First-principles data

Crystal  Space group  Method  Result  lab value
InSiHS  P21/m  DD-RSH-CAM with spin-orbit coupling  theoretical excess of the least direct gap over the band gap by DD-RSH-CAM 0.00 eV  -
CsBrF  I4/mmm  r²SCAN  change of the mean refractive index with pressure 25.30 10⁻³ per GPa; largest stress-optic coefficient 31.09 per TPa; largest acousto-optic figure of merit for longitudinal sound 24.06 10⁻¹⁵ s³/kg; largest Brillouin figure n⁷p²/ρv 442.7 10⁻⁹ m² s/kg  -
Li3Cu2P2  P63mc  r²SCAN  density 3.44 g/cm³; cohesive energy 3.27 eV/atom; states at Fermi level 0.257 per eV per atom  -
TiNb2B4C  R-3m  r²SCAN  magnetic moment 0.00 μB per atom  -
LiTl2VO4  Cmc21  r2SCAN+rVV10  density 6.88 g/cm³; energy above competing phases 40 meV/atom; cohesive energy 4.78 eV/atom  -
La2NBr3  C2/c  r²SCAN  magnetic moment 0.00 μB per atom  -
Ta3Be2  P4/mbm  GGA-PBE  theoretical band gap 0.00 eV  band gap = 0 eV (tetragonal, a metal, no gap)
Na2TlAlS4  I-4  HSE  volume 25.3 Å³ per atom  -
NaCu2S2  R-3m  r2SCAN+rVV10, for the best-conducting or the mean polarisation  energy of the lowest plasmon for the best-conducting or the mean polarisation 2.10 eV  -
MgTa2O3N2  Cmcm  HSE  theoretical least direct gap 3.32 eV  -
SiHF  Pnma  r2SCAN+rVV10  volume 14.0 Å³ per atom  -
ThCu2P2  P-3m1  HSE  theoretical band gap 0.38 eV  -
TlBa2BiS4  Cm  an optimally tuned hybrid (PBE-based, with a spin-orbit correction)  theoretical excess of the least direct gap over the band gap, by the optimally tuned hybrid 0.00 eV  -
RaPb2F6  Immm  r2SCAN+rVV10  density 7.57 g/cm³; energy above competing phases 21 meV/atom; cohesive energy 4.54 eV/atom  -
NaCdP  Pnma  r2SCAN, averaged at 300 K  mean hole mass 0.62 mₑ  -
PbSnS2  Pmc21  r2SCAN+rVV10  theoretical least direct gap 1.36 eV  -
La2SnBr2  R-3m  r2SCAN with independent particles and rev-vdW-DF2's gap  electronic permittivity by independent particles 16.51; spread of the onset of absorption between polarisations 0.58 eV  -
LaPd6B2  P6/mmm  r²SCAN  formation energy -0.54 eV per atom  -
ZrNiAl5  P4/mmm  r²SCAN  phonon-limited resistivity at 300 K 17.9 μΩ cm  -
HfZrCu  Fmmm  r²SCAN  formation energy -0.11 eV per atom  -
ThAu2  P6/mmm  GGA-PBEsol  phonon-limited resistivity at 300 K 18.5 μΩ cm  -
CaPtSi  F-43m  r²SCAN  formation energy -0.53 eV per atom  -
Na3BiMg2O6  C2/m  r²SCAN  magnetic moment 0.00 μB per atom  -
CaCN3H3  P-6  HSE  theoretical least direct gap 4.87 eV  -